* amorphous Al2O3 with 7.2 OH per nm², reaction O-H* + Mo(PhEt)2 → O-Mo(PhEt)(PhEt·H)* (Mo(PhEt)2 = bis(ethylbenzene)molybdenum) at a full inhibitor layer of acetylacetone (enol) (bound by Hacac + OH* → C5H7O2* + H2O; 3.6 per nm²), 1.11 nm² cell: r²SCAN+rVV10 (remark: not checked against measurements; a higher saddle may lie on the way; crowded by its periodic images; one patch of a glass that a learned potential made; the slab has a lower form) reaction barrier from the adsorbed state 4.71 eV
* monoclinic ZrO$_{2}$, space group P21/c, doped with strontium (3.12% of cation sites) and containing 1.56% compensating oxygen vacancies, clamped to the polar phase's (111) plane at +1% biaxial strain, in its own lowest orientation, one quasi-random Zr31SrO63 cell: DFT-LDA (remark: not checked against measurements) energy above the polar Pca2_1 film 25.6 meV per formula unit
* silicon (Fd$\bar{3}$m), cleavage along the (311) plane, cut between atomic planes 0.41 Å apart: r²SCAN dangling-bond density of the as-cut surface 12.2 per nm², longitudinal elastic constant normal to the plane 187 GPa
* alpha-quartz SiO2 (P3221), As on Si's site next to interstitial H, charge -1, spin 1/2, about C1 symmetry, nucleus: O with 1 Si at 1.58 Å and 1 As at 1.92 Å, 1.92 Å from the atom with the most spin: DD-PBE0 on HSE06 geometries (remark: this charge is never the stable one) isotropic ¹⁷O hyperfine constant A$_{iso}$ -17.3 MHz, ¹⁷O anisotropic HFCC A$_{aniso}$ (A∥ = A$_{iso}$ + 2A_aniso) -14.4 MHz, atomic spin population (Voronoi partitioning) 0.086 electrons
* reaction Ir(C2H4)2(acac)(g) + 0.05072 (CH3)3CNH2(g) → Ir(s) + 19/23 Hacac(g) + 0.2246 CH3CCH(g) + 2 C2H4(g) + 0.05072 HCN(g) + 8/23 CO(g), Hacac: acetylacetone (enol), acac: acetylacetonate: CCSD(T) with measured sublimation enthalpies heat of reaction at 298 K (ΔH) 0.60 eV
* CH2CHI adsorbed on Cu(111): rev-vdW-DF2 (remark: this method missed its lab check) adsorption energy ΔE$_{ads}$ (exothermic negative) -0.58 eV, formation energy w.r.t. CH$_{4}$(g) + HI(g) + H$_{2}$(g) 2.29 eV
* IGZO (P2/m), substitutional Rh on the Ga site, with its cations ordered, in its lowest form at each charge: HSE (remark: the supercell may bias an open shell's anisotropy; not checked against measurements) Fermi level above E$_{V}$ at which the stable charge state changes between +1 and 0, for a hydrostatic volume change of -1.5% 1.485 eV, Fermi level above E$_{V}$ at which the stable charge state changes between +1 and 0, for a hydrostatic volume change of +1.5% 1.509 eV, CTL (+1/0) referenced to the valence band edge, -2% in-plane biaxial strain on (001) 1.686 eV, CTL (+1/0) referenced to the valence band edge, +2% in-plane biaxial strain on (001) 1.367 eV, CTL (+1/0) referenced to the valence band edge at -1% strain, uniaxial loading along [100] 1.543 eV, CTL (+1/0) referenced to the valence band edge at +1% strain, uniaxial loading along [100] 1.452 eV
* Ca$_{2}$Pt$_{2}$Ge (C2/c), r2SCAN structure, axes b < c < a: GGA-PBEsol resistivity × mean free path (constant MFP, based on direction-averaged conductivity) 19.4 ×10⁻¹⁶ Ω m²
* amorphous In-Ga-Zn oxide (In:Ga:Zn = 1:3:2), O atom (bonded to 2 Ga and 2 Zn; to 1 Ga and 3 Zn without the defect; 1.65 Å from the defect) at an O vacancy holding one H (charge -1; as H on metal; the missing O was bonded to 1 Ga and 3 Zn; nearest metals Ga at 1.6 Å, Zn at 1.6 Å, Ga at 2.0 Å, Ga at 3.2 Å and Ga at 3.3 Å): HSE06 on r²SCAN geometries (remark: such values missed their lab check; a learned potential made the glass; it may ionize in a larger cell; metals trap two of the electrons, and in HSE06 such forms are almost never as stable as charge +1; the sign means little, as η is near 1) ¹⁷O quadrupolar coupling constant C_Q 2.83 MHz
* α-PbO$_{2}$-like TiO$_{2}$ with 1 Ti → Be and 1 O vacancy per 8-formula-unit cell, lowest arrangement found, stress-free: DFT-LDA (remark: the same calculation in r2SCAN+rVV10 missed its lab check; the α-PbO2-type cell is partly reconstructed; these methods wrongly put other TiO2 phases below rutile; the α-PbO2-type cell's phonons weren't tested) total-energy difference (this phase minus rutile) -21.6 meV per formula unit
* osmium (P6$_{3}$/mmc), free-standing [2$\bar{1}$$\bar{1}$0] NW (diameter 0.63 nm), 6 atoms per repeat: PBEsol on rescaled r²SCAN geometries maximum atomic magnetic moment 0.00 μB
* pristine Au(111), ordered monolayer of the phosphonic acid C12H27O3P (R-PO(OH)2 → RPO3* + H2, R = dodecyl): BEEF-vdW on rev-vdW-DF2 geometries (remark: not checked against measurements; without the herringbone reconstruction; a small difference, which magnifies errors) reaction energy ΔE$_{r}$ per molecule inserted into the monolayer (from 3.43 to 3.92 molecules/nm², negative if downhill) 1.5 eV, reaction energy ΔE$_{r}$ per molecule inserted into the monolayer (from 3.92 to 4.58 molecules/nm², negative if downhill) 2.0 eV
* rhombohedral barium titanate, Ar interstitial defect: HSE (remark: the carriers may be the host's own; a lower state may be missing; the guest may have taken a host atom's site; this method missed its lab check) lowest charge state that is stable 0.00 e
* 4H-SiC(0001) slab with every top-layer silicon atom terminated by one OH group, reaction O-H* + MoF6 → O-MoF5* + HF, 0.98 nm² cell: r²SCAN+rVV10 (remark: on the hexagonally stacked one of this polytype's two terraces) d$_{TS}$(H–F) of the bond formed in the reaction 0.97 angstrom, d$_{TS}$(Mo–O) of the bond formed in the reaction 1.85 angstrom, d$_{TS}$(O–H) of the bond cleaved in the reaction 1.54 angstrom, d$_{TS}$(Mo–F) of the bond cleaved in the reaction 2.73 angstrom, lower limit of the transition-state imaginary frequency 107 1/cm, ZPE correction to the transition-state energy, relative to the separated reactants 0.00 eV
* hydroxylated monoclinic ZrO$_{2}$ ($\bar{1}$11) facet with 4.5 μ-OH groups per nm², surface Zr atom (bonded to 6 O, and to O of the adsorbate; 1.6 Å below the adsorbate-free surface's top heavy atom; one of 2 alike) beside the adsorbed product of the step O-H* + MoO2Cl2 → O-MoO2Cl* + HCl, coverage 0.75 per nm²: r²SCAN ΔSCF on r²SCAN+rVV10 geometries (remark: its lab check passed, but had no case like this; the product may have lower forms; less sure for a transition metal in a compound) E$_{B}$(Zr 3d5/2) − E$_{B}$(substrate Zr 3d5/2) 0.04 eV, initial-state Zr 3d5/2 chemical shift referenced to the substrate signal -0.03 eV, Zr 3d5/2 core-level shift from the substrate line (final-state part only) 0.07 eV
* gaseous WCl4(NCO), name: tetrachloro(isocyanato)tungsten: ωB97M-V//ωB97X-D3(BJ) (remark: not checked against measurements) adiabatic electron affinity 3.55 eV